Crystal & Space group & Method & Result \\
\hline
C8H5NO2 & P-1 & r²SCAN+rVV10 & C45 4.6 GPa; C46 -4.9 GPa; C56 -1.5 GPa \\
AgZn2BO4 & I-42m, tetragonal & DFT-r2SCAN & r2SCAN band gap without spin-orbit coupling 0.95 eV \\
Am4Zr3O12 & P-1, triclinic & DFT-r2SCAN & me* (DOS) 6.8 m_0; effective density of states in the conduction band at 300 K 4.5e+20 per cm³; gap to the next-higher conduction band in the same spin channel 0.04 eV; effective hole mass 24 m_0; density of states effective mass of holes 16 m_0; effective valence band density of states (300 K) 1.7e+21 per cm³ \\
Rb3TlTe4 & Immm, orthorhombic & r²SCAN+rVV10 & E_hull 93 meV atom⁻¹; cohesive energy 2.62 eV per atom; ρ 4.44 g/cm^3; ΔEf with SOC -0.750 eV per atom \\